Calculated properties

gas-phase reaction Sc(Me-amd)3 → Sc(Me-amd)2(CH3) + CH3NCNCH3, Me-amd: N,N'-dimethylacetamidinate | r2SCAN-D4//PBE0-D3(BJ) (remark: the same calculation in ωB97M-V missed its lab check on main-group barriers; the saddle lies below the separated products; a bond opens before this saddle, over an unknown barrier) | activation enthalpy at 298 K (one step): 230.6 kJ/mol
tetragonal Li4RhH4 [I4/m], r2SCAN-relaxed structure | PBEsol + Boltzmann transport with a constant mean free path (remark: the same calculation in r2SCAN missed its lab check) | Hall carrier concentration nH at 295 K (from the magnitude of the mean RH): 2.12 ×10²² cm⁻³ | Hall mobility per nanometre of carrier mean free path (T = 295 K): 1.49 cm2/V·s
N solute at the Σ9 (114)[1-10] STGB in bcc Mo, interstitial solute, 4.75×10¹⁴ atoms/cm² | r2SCAN + Landauer transport (remark: this method missed its lab check on pure metals' clean boundaries) | added area-specific resistance vs. the undoped boundary: 0.225 fΩ m² | ASR (area-specific resistance): 1.12 fΩ m² | mean probability of electron backscattering at the interface: 57.8 % | Landauer–Büttiker conductance per unit area: 0.5183 ×10¹⁵ S/m²
intermediate in the aqueous cleavage of the Si-C bond of Si(CH2SiH3)(OH)2-CH2SiH3 (a cluster model of SiC or SiCO) by HF2⁻, 3 further explicit waters, etchant at 1 mol/L, associative path; at this point: adduct | ωB97M-V/SMD//B3LYP-D4 | Si(central)–C(leaving) Wiberg index: 0.75 | IAO charge on the central Si atom: 1.70 e | net atomic charge of the leaving C from IAO population analysis: -1.10 e | Wiberg index of the Si–F bond just formed: 0.44
polar orthorhombic (Pca21) HfO2 with Gd on 6.25% of the cation sites, Si on 3.12% of the cation sites and compensating vacancies on 1.56% of the O sites, stress-free, one quasi-random Hf29Gd2SiO63 cell, single domain, axis 1 the long one and 3 along the polarization as counted from fluorite | r2SCAN (remark: not checked against measurements) | elastic stiffness C44: 79 GPa | elastic stiffness C55: 71 GPa | elastic stiffness C66: 111 GPa
gaseous Y(tBu)Cl2, name: (tert-butyl)dichloroyttrium | ωB97X-D3(BJ) | Y–C interatomic distance (central atom to ligand): 2.280 Å | Y–Cl interatomic distance (central atom to ligand): 2.465 Å | C–Y–Cl angle: 115 degrees | Cl–Y–Cl interatomic angle: 129 degrees
a-Ga-Zn-O (cation ratio Ga:Zn = 1:1), Ga atom (neighbours O at 1.83, 1.83 and 1.84 Å; H at 1.63 Å; nearest metal Ga at 2.79 Å; 1.63 Å from the defect) at an O vacancy holding one H (charge +1; as H on metal; the missing O was bonded to 2 Ga and 2 Zn; nearest metals Ga at 1.8 Å, Zn at 2.0 Å, Ga at 2.5 Å, Zn at 2.7 Å and Zn at 2.9 Å) | r2SCAN (remark: such values missed their lab check; a learned potential made the glass) | ⁷¹Ga quadrupole coupling constant (C_Q): -16.3 MHz | quadrupolar asymmetry: 0.43
reaction Ru(CH2CHCHCH2)(PhEt)(g) + 8 CH3OH(g) → Ru(s) + 8 CO(g) + 12 CH4(g), PhEt: ethylbenzene | CCSD(T) with measured sublimation enthalpies | reaction enthalpy ΔH at T = 298 K: -3.93 eV
amorphous InGaZnO4 of low density (5.24 g/cm³), In atom (neighbours O at 2.02, 2.11, 2.14, 2.24 and 2.26 Å; nearest metal Zn at 3.11 Å; 3.12 Å from the defect) at an O vacancy holding two H (charge +1; as two H on metals; the missing O was bonded to 2 Ga and 2 Zn; nearest metals Ga at 1.8 Å, Zn at 2.1 Å, Ga at 2.7 Å, Zn at 3.0 Å and Zn at 3.6 Å) | r2SCAN (remark: a learned potential made the glass; the structure isn't a minimum in HSE06; this method's Ga and In couplings were 30 to 70% too small in two measured radicals; the isotropic part lacks core polarization; this form is never the stable one in HSE06) | isotropic hyperfine constant A_iso of ¹¹⁵In: -37.0 MHz | A_min(¹¹⁵In) (hyperfine principal value of smallest magnitude): -36.1 MHz | intermediate-magnitude principal value of the ¹¹⁵In hyperfine tensor: -37.0 MHz | ¹¹⁵In hyperfine coupling tensor principal component (largest in magnitude): -38.0 MHz
a-In2O3, O atom (bonded to 4 In; 3.29 Å from the defect) at an O vacancy holding two H (charge +2; as one H on metal and a hydroxyl; the missing O was bonded to 4 In; nearest metals In at 2.1 Å, In at 2.5 Å, In at 2.8 Å, In at 2.9 Å and In at 3.5 Å) | HSE06 on r2SCAN geometries (remark: such values missed their lab check; a learned potential made the glass) | ¹⁷O QCC (C_Q): -2.37 MHz
amorphous In-Ga-Zn oxide (In:Ga:Zn = 3:1:2), O atom (bonded to 1 In, 1 Ga and 2 Zn at 1.87 to 2.32 Å), defect-free, quenched sample 5 | LAK on r2SCAN geometries (remark: such values missed their lab check; a learned potential made the glass; the sign means little, as η is near 1) | ¹⁷O QCC (C_Q): 2.12 MHz
polar orthorhombic Hf0.75Zr0.25O2 (space group 29) with cation-site La at 12.5% and compensating O vacancies on 3.12% of the O sublattice, stress-free, one Hf21Zr7La4O62 SQS, monodomain, 1 = long axis, 3 = polarization direction with fluorite as the nonpolar reference | PBEsol (remark: not checked against measurements) | elastic stiffness C11: 306 GPa | elastic stiffness C22: 341 GPa | elastic stiffness C33: 357 GPa | elastic stiffness C23: 130 GPa | elastic stiffness C13: 118 GPa | elastic stiffness C12: 123 GPa
CH3F* → CH3* + F* on Al/Ni-terminated NiAl(110) | optB88-vdW//rev-vdW-DF2 (remark: the same calculation in rev-vdW-DF2 missed its lab check) | forward barrier Ea,fwd, referenced to the adsorbed reactant: 0.63 eV | apparent activation energy relative to the gas-phase reactant: 0.33 eV
orthorhombic NbRh [Pmma], J ⟂ [010] within the (101) surface plane, single crystal, Fuchs-Sondheimer-type diffuse surfaces with p = 0 | PBEsol + a Boltzmann size-effect model (remark: not checked against measurements; its bulk resistivity comes from a calculation that missed its lab check; the lattice has imaginary phonons at 295 K in one or more functionals) | resistivity of a 5 nm wide square wire at 295 K: 68.5 μΩ·cm | resistivity of a 10 nm wide square wire at 295 K: 57.1 μΩ·cm | resistivity of a 20 nm wide square wire at 295 K: 51.6 μΩ·cm
H/Cu(111) with 6.1 H atoms nm⁻² adsorbed on the originally clean surface, removal of one surface atom as Cu(g), 0.66 nm² surface cell | rev-vdW-DF2//r2SCAN+rVV10 (remark: not checked against measurements; an upper bound) | ΔE_removal at the most favorable site found, with any ligands drawn from the surface: 4.38 eV
gas-phase dissociative electron attachment e⁻ + Nb(NMe2)4 → Nb(NMe2)3⁻ + NMe2 | B2GP-PLYP-D3(BJ)//ωB97X-D3(BJ) (remark: not checked against measurements; a ground state's spin is unsure) | minimum energy thermochemically required for the reaction at 0 K: 3.57 eV
dried amorphous SiO2, with strained, exposed Si and 1.4 free OH per nm², reaction O-H* + SiMe3(NMe2) → O-SiMe3* + HNMe2 (first ligand exchange), 1.45 nm² surface cell | rev-vdW-DF2//r2SCAN+rVV10 (remark: not checked against measurements; one patch of a glass that a learned potential made) | ΔE_rxn from the separated reactants to the separated products: -0.96 eV | pre-desorption reaction energy, from separated reactants to adsorbed products: -1.37 eV | desorption energy E_des (gaseous product): 0.41 eV
cubic PbS (lead sulfide) [Fm-3m], decohesion between adjacent (100) planes, lead and sulfur in the top layer of each fracture surface, split between planes spaced 2.99 Å apart | PBEsol on rescaled r2SCAN geometries (remark: not checked against measurements; may depend on the slab's thickness) | relaxed work of separation W_sep in the 1×1 surface cell (both surfaces combined): 0.532 J m⁻²
O interstitial in amorphous Ga-Zn-O (Ga:Zn = 5:1), at a site where it rests at charge 0 as a peroxide ion, with O bonded to Zn at 2.05 Å, Ga at 2.11 Å, Ga at 2.34 Å, and O bonded to Ga at 1.83 Å | HSE06 (remark: a learned potential made the glass; not checked against measurements, and a related check on crystals missed; a single hole may be bound too weakly; one site in one model) | correlation energy U including structural relaxation: -0.55 eV
O(Hf)3 dangling-bond defect near the a-HfO2/ML-WS2 interface, 1.4 Å into the amorphous HfO2 from interface 2, total charge 0, reaction: O-H + H′2 → O-H′ + HH′ | r2SCAN+rVV10 (remark: one path at one site in one model; not checked against measurements) | reactant-state energy measured from the neutral passivated site and a gas-phase H2 molecule at infinite separation: 0.33 eV | energy of the reaction end point, taking the isolated charge-neutral passivated site plus H2(g) as zero: 0.33 eV
gas-phase reaction Fe(vtms)(CO)4 → Fe(vtms)(CO)3 + CO, vtms: vinyltrimethylsilane | PBE0-D3(BJ) | initial-state Fe-C bond length for the ligand that is lost: 1.794 Å | total Wiberg-Mayer bond order to the leaving ligand: 0.75 | k_rel (relaxed force constant) of the bond undergoing dissociation: 272 N/m | net Bader charge on the leaving group in the reactant: -0.12 e | electronic dissociation energy to unrelaxed fragments: 187 kJ/mol
reaction Rh(acac)(cod)* → Rh(cod)* + acac* on Rh(111) precovered with 5.7 NH per nm², 1.57 nm² cell, acac: acetylacetonate, cod: 1,5-cyclooctadiene | RPBE//rev-vdW-DF2 (remark: it binds differently on the clean surface; the clean surface's value is doubtful) | transition-state energy relative to that on the clean surface, both referenced to the gas phase: 2.68 eV
CoSi2(111) terminating in a Si-Co-Si sandwich layer, without adsorbates, reaction BuSH → C4H8* + HS* + H* (in which further bonds part too; BuSH = butanethiol), 1.10 nm² supercell | RPBE//r2SCAN+rVV10 (remark: r2SCAN+rVV10 missed its lab check on barriers; a structure isn't fully relaxed) | transition-state energy relative to the adsorbed state: 1.17 eV | energy of the transition state with respect to the separated reactants: 1.01 eV
clean W(110), C atom (bonded to 3 H and N; one of 8 alike) of intact adsorbed Hf(NMe2)4, θ = 0.88 nm⁻² | r2SCAN on r2SCAN+rVV10 geometries (remark: at best metastable, as a reacted form is lower; the hole is probably overscreened in this small cell; a charge-transfer final state, so the main line may lie higher) | Bader atomic charge q(C) in the core-hole final state, hole charge counted: -0.76 e | increase in the adsorbate's Bader electron population with the core hole (an overestimate of the charge transfer): 0.73